Simulation summary

AgBaS<sub>5</sub> (C2/c, #15) / r2SCAN+rVV10 / Bader volume averaged over Ag sites 19.9 Å^3 / Bader volume averaged over Ba sites 26.4 Å^3 / Bader volume averaged over S sites 24.6 Å^3
Au<sub>4</sub>MgSc<sub>5</sub> (P4/mmm, #123) / r²SCAN / ħω_p (intraband, unscreened) 4.68 eV / lowest bare plasma energy over all polarisations 3.73 eV / ħω of the lowest plasmon 12.08 eV / −Re(ε)/Im(ε) at a wavelength of 633 nm 0.42 / solar absorptance at zero transmittance 42 % / T<sub>vis</sub> of a 10 nm film 48 %
YbH2 (Fm-3m) / r²SCAN / unsigned on-site spin magnetic moment (Yb, w/ SOC) 0.15 μB
Y4Pd2O (P21/m) / r²SCAN / Bader volume averaged over Y sites 18.8 Å^3 / Bader volume averaged over Pd sites 38.1 Å^3 / Bader volume averaged over O sites 13.8 Å^3
Hf<sub>4</sub>InN<sub>2</sub>S (P-6m2, #187) / r²SCAN / ε<sub>2</sub>^inter(0.5 eV) 69 / ε<sub>2</sub>^inter(0.75 eV) 44 / ε<sub>2</sub>^inter(1 eV) 41 / ε<sub>2</sub>^inter(1.25 eV) 28 / ε<sub>2</sub>^inter(1.5 eV) 19 / ε<sub>2</sub>^inter(2 eV) 20
alpha-ThSi2-type CaSi<sub>2</sub> / r²SCAN / distance between nearest silicon atoms 2.29 Å / minimum calcium–silicon bond distance d<sub>min</sub> 3.09 Å
PdTl<sub>2</sub>As<sub>2</sub>Se<sub>6</sub> (P-3, #147) / r2SCAN+rVV10 / formation energy relative to the convex hull 19 meV per atom / cohesive energy E<sub>c</sub> 3.14 eV/atom / ρ 6.60 g cm⁻³ / SOC-corrected formation energy -0.251 eV/atom
Y<sub>4</sub>Si<sub>2</sub>C (C2/m, #12) / r²SCAN (remark: metallic, and in good metals electrons carry most of the heat) / ratio of bulk to shear moduli (K/G) 1.69 / longitudinal acoustic velocity 5.58 km s⁻¹ / v<sub>t</sub> 3.21 km s⁻¹ / Debye-averaged speed of sound 3.56 km s⁻¹ / Debye temperature 379 K / minimum lattice thermal conductivity 0.85 W m⁻¹ K⁻¹
InZnEr (P6<sub>3</sub>/mmc, #194) / r²SCAN (remark: metallic, and in good metals electrons carry most of the heat) / ratio of bulk to shear moduli (K/G) 1.48 / longitudinal acoustic velocity 4.00 km s⁻¹ / v<sub>t</sub> 2.38 km s⁻¹ / Debye-averaged speed of sound 2.64 km s⁻¹ / Debye temperature 281 K / minimum lattice thermal conductivity 0.62 W m⁻¹ K⁻¹
Pd5Pt2Cu5 (C2/m) / r²SCAN / palladium 4d occupation number per atom 9.4 / Pd 4d-band center vs. E<sub>F</sub> (occupied states) -2.68 eV / platinum 5d occupation number per atom 9.1 / Pt 5d-band center vs. E<sub>F</sub> (occupied states) -3.01 eV / copper 3d occupation number per atom 9.8 / Cu 3d-band center vs. E<sub>F</sub> (occupied states) -2.22 eV
Cu<sub>4</sub>ScY<sub>5</sub> (P4/mmm, #123) / r²SCAN / volume per atom 23 Å3/atom
La3PO3 (C2/m) / r²SCAN / volume per atom 21 Å3/atom
MoSc<sub>2</sub>B<sub>6</sub> (P6/mmm, #191) / r²SCAN / distance between nearest boron atoms 1.76 Å / minimum molybdenum–boron bond distance d<sub>min</sub> 2.45 Å / minimum scandium–boron bond distance d<sub>min</sub> 2.47 Å
Sc<sub>3</sub>PSe<sub>2</sub> (Immm, #71) / r²SCAN / abs. cross section per particle volume (small sphere in water, 400–700 nm) 14 μm²/μm³ / abs. cross section per particle volume (small sphere in water, 700–1350 nm) 20 μm²/μm³
YCu6Si2 (P4/mmm) / r²SCAN / worst-axis ρ<sub>0λ</sub> 11.8 ×10⁻¹⁶ Ω m²
Y<sub>2</sub>GeTe<sub>4</sub> (C2/m, #12) / r2SCAN+rVV10 / density of states effective mass for electrons 1.0 mₑ / effective conduction band density of states (300 K) 2.7e+19 cm⁻³ / energy distance from the lowest conduction band to the next 0.56 eV / hole effective mass m<sub>h</sub>* 0.59 mₑ / density-of-states mass m<sub>d</sub>* for holes 1.4 mₑ / effective valence band density of states (300 K) 4e+19 cm⁻³